Calculated properties

formula  space group  method  calculated Eg [eV]  expt.
monoclinic HfO2  P21/c  HSE06@PBE  5.9  band gap 5.7 eV (monoclinic)